{"formula": "MgGeN2", "sg": "I-42d", "xc": "r2SCAN+D3(BJ)", "remark": "doubtful: it includes the strain energy of another functional's geometry", "E_f [eV per atom]": -0.75}
{"formula": "Ag3CaMg2", "sg": "P4/mmm, no. 123", "xc": "DFT-PBEsol", "volume per atom [Å^3/atom]": 19.8}
{"formula": "delafossite AlCuO2", "sg": "R-3m, no. 166", "case": "(11-20) in-plane biaxial strain of -2%", "xc": "PET-MAD-S 1.6 (machine-learned potential)", "average κ_L at 300 K [W/(m K)]": 69.26, "phonon thermal conductivity κ_ph in the plane normal to c at 300 K [W/(m K)]": 60.40, "lattice thermal conductivity κ_L along c at 300 K [W/(m K)]": 86.98, "average lattice thermal conductivity of the isotopically pure crystal at 300 K [W/(m K)]": 70.65, "lab value": "unstrained AlCuO2 (delafossite, R-3m): thermal conductivity = 3.5 W/(m K) (298 K), thermal conductivity = 3.5 W/(m K) (298 K, bulk material)"}
{"formula": "Nb2Ni", "sg": "Fmmm, no. 69", "xc": "DFT-PBEsol", "volume per atom [Å^3/atom]": 15.1}
{"formula": "Ac3H3Li2NaSb3", "sg": "R3, no. 146", "xc": "DFT-PBEsol", "remark": "doubtful", "relative permittivity ε_r (electronic contribution, averaged over directions)": 11.99, "mean long-wavelength refractive index": 3.462}
{"formula": "SSeSi", "sg": "Ima2, no. 46", "case": "(010) in-plane biaxial strain of -1%", "xc": "B1WC", "calculated bandgap energy [eV]": 3.52}
{"formula": "BaAu2Zn2", "sg": "I4/mmm", "xc": "WC", "electronic density of states near the Fermi level (within about 0.2 eV) [states/eV per atom]": 0.459}
{"formula": "AlGaInN3", "sg": "Cmc21, no. 36", "xc": "DFT-r2SCAN", "calculated direct band gap [eV]": 1.826}
{"formula": "STeV", "sg": "P3m1, no. 156", "xc": "LDA (VWN)", "magnetic moment per atom [μ_B/atom]": 0.29}
{"formula": "Ga2S5", "sg": "C2/m, no. 12", "xc": "HSE06+D3(BJ)", "calculated bandgap energy [eV]": 2.12}
{"formula": "InYZr", "sg": "P63/mmc, no. 194", "xc": "PET-OMat-S (machine-learned potential)", "bulk modulus [GPa]": 67}
{"formula": "BaGaZn", "sg": "P63/mmc, no. 194", "case": "fixed SrZnGa cell", "xc": "DFT-PBEsol", "ρ_0λ along c [10⁻¹⁶ Ω m²]": 10.84}